Calculations on the gas-phase reaction ZnCl(NEt2) → ZnCl + NEt2 with PBE0-D3(BJ) yield a d(Zn-N) to the leaving ligand in the reactant of 1.798 Å, a total Mayer-Wiberg bond order to the leaving ligand of 0.54, a relaxed bond stiffness (inverse compliance) of the bond being cleaved of 356 N/m, a q_Bader(leaving ligand) in the reactant of -0.48 e and an unrelaxed electronic dissociation energy of 286 kJ mol⁻¹.

With r²SCAN with semicore states, we obtain for a Ga atom (bonded to 4 O at 1.83 to 1.88 Å) in underdense amorphous InGaZnO₄ of density 4.75 g/cm³ (quenched sample no. 5, free of defects) (remark: such values missed their lab check; a learned potential made the glass) a ⁷¹Ga C_Q of -22.5 MHz.

Calculations on an isolated neutral V–Sb atom pair (lowest potential curve found, separated-atom asymptote set to zero) with scalar-relativistic PBE0 (remark: not checked against measurements) yield a potential energy of interaction with the atoms 0.25 Å apart of 11834.2 eV, a potential energy of interaction with the atoms 0.3 Å apart of 7611.9 eV, a potential energy of interaction with the atoms 0.35 Å apart of 5132.0 eV, a potential energy of interaction with the atoms 0.4 Å apart of 3596.3 eV, a potential energy of interaction with the atoms 0.45 Å apart of 2608.4 eV and a potential energy of interaction with the atoms 0.5 Å apart of 1933.2 eV.

Calculations on the aqueous cleavage of the Si-Si bond of SiH(SiH3)2-SiH3 (a cluster model of silicon) by F⁻ with NH4⁺ (3 further explicit waters, etchant at 1 mol/L, its parts already together, associative path) with ωB97M-V/SMD//B3LYP-D4 (remark: this method missed its lab check) yield a ΔE_el(separated reactants → reactant complex) of -35.1 kJ mol⁻¹, an electronic energy of the first transition state (Si-F bond formation) relative to the separated reactants of 9.9 kJ mol⁻¹, an electronic energy of intermediate 1 (adduct) referenced to the infinitely separated reactants of 1.6 kJ mol⁻¹, an electronic energy of the second transition state relative to the separated reactants (Si-O forms and Si-Si breaks) of 67.0 kJ/mol, an E_elec rel. to isolated reactants (2nd intermediate, bond broken, new group on centre) of 53.6 kJ mol⁻¹ and an electronic energy of the third transition state (hydrogen transfer) with respect to the separated reactants of 63.9 kJ mol⁻¹.

With r²SCAN on r²SCAN+rVV10 geometries, we obtain for the reaction Si-O + H2O → Si-OH + H-O of one molecule with one Si-O bond in a-SiO₂ (1 OH per 6 Si, Si₃₆O₇₅H₆ supercell) (for one 1.62 Å Si–O bond selected for low product energy, attacked Si coordinated by 4 O, leaving O by 2 Si, Si–O–Si angle 152°) (remark: not checked against measurements; the glass is a bond-switching model) an energy of the pre-reaction complex relative to the gas-phase molecule and the bare glass of -0.61 eV.

Calculations on the reaction O-H* + Ru(tmm)(CO)3 → O-Ru(CO)3(tmm·H)* (Ru(tmm)(CO)3 = tricarbonyl(trimethylenemethane)ruthenium) at a full inhibitor layer of methanesulfonic acid (bound by MeSO3H + OH* → CH3SO3* + H2O; 3.4 per nm²), less one molecule per cell, on a-SiO₂ with an OH site density of 4.1 sites/nm² (simulation cell cross-section 1.45 nm²) with r²SCAN+rVV10 (remark: not checked against measurements; one patch of a glass that a learned potential made; the slab has a lower form) yield a ΔE_rxn (separated reactants → adsorbed products) of -0.14 eV.

Calculations on the N–H complex (N_O–Hᵢ) in monoclinic HfO₂ (O site surrounded by 3 Hf atoms averaging 2.08 Å away, m_tot(q = +3) = 1 μB, m_tot(q = +2) = 0 μB, q = +3 not in its ground-state configuration) with HISS (remark: it has rearranged away from the named sites; one charge is never the lowest (negative U); the pair isn't bound at some charges) yield a ΔQ (+3/+2) of 2.78 amu^½ Å and a maximum atomic displacement between charge states +3 and +2 of 0.19 Å.

With r²SCAN+rVV10, we obtain for the removal of one surface atom as SO2(g) on monolayer MoS₂ with 2.9 O per nm² adsorbed (1.40 nm^2 surface supercell) (remark: not checked against measurements; an upper bound; this coverage is unstable against its neighbours, or a lower structure was missed) an energy cost of removal at the easiest site found, with any ligands abstracted from the surface of 1.29 eV.

Calculations on the reaction 1/2 [NiCl2]2(g) + 3/4 Si2H6(g) → NiSi(s) + 1/2 SiCl4(g) + 9/4 H2(g) with RPBE//rev-vdW-DF2 (remark: this method missed its lab check, putting depositions too far uphill) yield a ΔE_rxn (electronic) of -3.03 eV, a reaction free energy ΔG(T = 200 °C, p_i = 1 bar for each gas) of -3.55 eV, a reaction free energy ΔG(T = 300 °C, p_i = 1 bar for each gas) of -3.64 eV and a reaction free energy ΔG(T = 400 °C, p_i = 1 bar for each gas) of -3.74 eV.

Calculations on a parallel bilayer of InSe in AbbA BccB stacking (under a vertical pressure of 4 GPa, sites lettered from the bottom, anions in capitals) with HSE06 on r²SCAN+rVV10 geometries (remark: not checked against measurements) yield an interlayer electrostatic potential difference (top minus bottom, averaged over each layer's atoms) of -0.7 mV.

Calculations on Sc-doped rocksalt AlN with 25% of the cation sites substituted (zero external stress, random alloy modelled by one Al₃₆Sc₁₂N₄₈ SQS) with r2SCAN (remark: the same calculation in r2SCAN+rVV10 missed its lab check) yield an energy referenced to the wurtzite polymorph of 136.2 meV per formula unit.

With HSE06 on r²SCAN geometries, we obtain for an H atom (neighbours Zn at 1.66 Å (which has 3 O), Ga at 1.69 Å (3 O); nearest O at 2.58 and 2.79 Å) at an O vacancy holding one H (charge 0; as H on metal; the missing O was bonded to 2 Ga and 1 Zn; nearest metals Ga at 1.7 Å, Ga at 1.8 Å, Zn at 2.0 Å, Ga at 3.5 Å and Zn at 3.6 Å) in a-In–Ga–Zn–O with cation ratio In:Ga:Zn = 1:3:2 (remark: not checked against measurements; a learned potential made the glass; this form is never the stable one in HSE06) an isotropic ¹H HFCC of 190 MHz, a weakest principal hyperfine coupling to the hydrogen-1 nucleus of 186 MHz, a principal hyperfine parameter A_ii of ¹H (second largest in magnitude) of 188 MHz and a strongest principal hyperfine coupling to the hydrogen-1 nucleus of 195 MHz.

Calculations on the reaction Co(tmeda)Cl* → Co(tmeda)* + Cl* on Al/Co-terminated CoAl(110) (tmeda: tetramethylethylenediamine) with harmonic transition-state theory on optB88-vdW//rev-vdW-DF2 (remark: the same calculation in rev-vdW-DF2 missed its lab check on barriers; the program warned about an electronic state) yield a log10(k_1/s⁻¹), forward step, T = 200 °C of 12.4, a log10(k_1/s⁻¹), forward step, T = 300 °C of 12.5, a log10(k_1/s⁻¹), forward step, T = 400 °C of 12.5 and a log10 of the site-normalized backward rate constant in s⁻¹ at unit coverages, 300 °C of 6.4.

With HSE06 (partly with r²SCAN force constants) + T-matrix and Boltzmann transport, we obtain for a substitutional Ge dopant in cubic diamond (C) (neutral defects at 1e20 cm⁻³) (remark: the same calculation in r2SCAN missed its lab check) a loss of lattice thermal conductivity (LTC) at 300 K of 76 % and an extra thermal resistivity at T = 300 K of 1.2 m K/kW.

Calculations on a C atom (bonded to H and 2 C) of intact adsorbed MgCp2 on Rh(111) (clean surface) (at a coverage of 1.01/nm²) with r²SCAN+rVV10 (remark: partly dissociated, with a bond stretched by over 18%; at best metastable, as a reacted form is lower) yield a length of the C–H bond of 1.08 Å, a d_min(C–C) of 1.38 Å, a length of the longest carbon–carbon bond of 1.44 Å and a height relative to the topmost heavy atom of the surface before adsorption of 3.1 Å.

Calculations on zinc blende Al0.67Sc0.33N with Ti on 2.08% of the cation sites and C on 2.08% of the anion sites (stress-free, one quasi-random Al31Sc16TiCN47 cell) with r2SCAN (remark: not checked against measurements) yield an energy referenced to the wurtzite polymorph of 106.0 meV per formula unit.

Calculations on the reaction [C2H3O2]* + HfCpCl3 → Cl* + [C2H3O2]Hf(C5H5)Cl2 (HfCpCl3 = trichloro(cyclopentadienyl)hafnium) at a full inhibitor layer of acetic acid (bound by AcOH + NH2* → C2H3O2* + NH3; 4.3 per nm²) on a-Si₃N₄ with 4.3 NH₂/nm² and 4.3 NH/nm² (supercell area 1.16 nm², p_gas = 10 Pa) with transition-state theory on HSE06-D3(BJ)//r²SCAN+rVV10 (remark: not checked against measurements; from a constrained structure, not a true saddle; its edge-sharing tetrahedra may be unusually reactive; one patch of a glass that a learned potential made; the slab has a lower form; the true top may be higher; with estimated vibrations) yield an Arrhenius activation energy referenced to the adsorbed state at 250 °C of 1.42 eV, a decadic logarithm of the rate coefficient in s⁻¹ for reaction out of the adsorbed state at 250 °C of -0.6 and a log10 of the reaction probability at 250 °C of -11.6.

Calculations on a Ga atom (bonded to 4 O; 3.20 Å from the defect) at interstitial H (charge +1; as a hydroxyl; nearest metals In at 2.7 Å, Ga at 2.9 Å, In at 2.9 Å, Ga at 3.2 Å and Ga at 3.3 Å) in a-In–Ga–Zn–O with cation ratio In:Ga:Zn = 1:2:1 with r2SCAN (remark: such values missed their lab check; a learned potential made the glass; includes a lasting rearrangement of the glass) yield a ⁷¹Ga C_Q of 15.1 MHz and an asymmetry parameter η of the electric field gradient tensor of 0.44.

Calculations on an ordered monolayer of the aminosilane C6H17NSi (O-H* + R-SiMe2(NMe2) → O-SiMe2R* + HNMe2, R = ethyl) on hydroxylated α-Al₂O₃(0001) slab with 15.3 bridging OH per nm² of surface (molecules packed at 2.56 per nm², 2 to a cell) with rev-vdW-DF2 (remark: not checked against measurements) yield a per-molecule reaction energy ΔE_r (from the uncoated surface and gaseous reactant, ΔE_r < 0 favorable) of -0.58 eV and a grafting energy per unit area from the vapour onto the ungrafted surface (negative = favourable) of -1.5 eV/nm².

Calculations on an O atom (neighbours Ga at 1.83 Å (which has 4 O), Zn at 1.95 Å (4 O), Ga at 1.96 Å (3 O); 2.96 Å from the defect) at an O vacancy holding one H (charge -1; as H on metal; the missing O was bonded to 1 In and 2 Ga; nearest metals Ga at 1.5 Å, In at 1.6 Å, Ga at 2.3 Å, Ga at 3.3 Å and Zn at 3.6 Å) in a-In–Ga–Zn–O with cation ratio In:Ga:Zn = 1:4:1 with r²SCAN ΔSCF (remark: not checked against measurements; a learned potential made the glass; metals trap two of the electrons, and in HSE06 such forms are almost never as stable as charge +1; without the cell's charged background, about 0.2 eV higher per unit of positive charge) yield an O 1s chemical shift in binding energy, referenced to the average of all O sites in the defect-free film of 0.26 eV.

With r²SCAN-D4/SMD//B3LYP-D4, we obtain for the aqueous oxidation of the Si-Si bond of Si(GeH3)(SiH3)(OH)-SiH3 (a cluster model of SiGe) by peracetic acid (3 further explicit waters, etchant at 1 mol/L, multistep oxidation) (remark: this method missed its lab check; the change with temperature is unreliable) a log10(k_Eyring/s⁻¹) per bond at 80 °C with 1 mol/L etchant of 1.3.

With transition-state theory on r²SCAN+rVV10 (no better than guessing on published processes), we obtain for the initial uptake of (1-ethyl-1,4-cyclohexadiene)(ethylbenzene)ruthenium with no inhibitor on clean Ru(0001) vs. amorphous Ta₂O₅ with 4.7 OH/nm² (10 Pa precursor partial pressure) (remark: this method missed its lab check on sticking probabilities; first steps on ideal surfaces, not a film's selectivity; one patch of a glass that a learned potential made; the limits are for a further step that takes 1 s or no time; the slab has a lower form; this approach missed its lab check on selectivity; uptake on Ru(0001) may be too high; uptake on Ta2O5 may be too low) a lower bound on the orders of magnitude by which uptake is faster on Ru(0001) than on Ta₂O₅ at 150 °C of 0.0, a lower bound on the orders of magnitude by which uptake is faster on Ru(0001) than on Ta₂O₅ at 250 °C of 0.1, a lower bound on the orders of magnitude by which uptake is faster on Ru(0001) than on Ta₂O₅ at 350 °C of 0.8, an upper bound of log_10(r_Ru(0001)/r_Ta₂O₅), r = uptake rate, at 150 °C of 9.1, an upper bound of log_10(r_Ru(0001)/r_Ta₂O₅), r = uptake rate, at 250 °C of 11.1 and an upper bound of log_10(r_Ru(0001)/r_Ta₂O₅), r = uptake rate, at 350 °C of 12.5.

Calculations on In on the Sn site in rutile SnO₂ (space group P4₂/mnm) with r2SCAN yield a d_min(In–O), q = 0 of 2.09 Å, an off-center displacement of In (charge state 0) of 0.12 Å, a d_min(In–O), q = -1 of 2.11 Å and an off-center displacement of In (charge state -1) of 0.00 Å.

With optB88-vdW//rev-vdW-DF2, we obtain for MoOCl₃(ad) → MoCl₃(ad) + O(ad) on β-Mo₂N(001) (Mo/N-terminated) (remark: the same calculation in rev-vdW-DF2 missed its lab check; it probably has a faster way to split) an activation energy from the adsorbed reactant of 1.69 eV and a transition-state energy relative to the gas-phase reactant of -3.96 eV.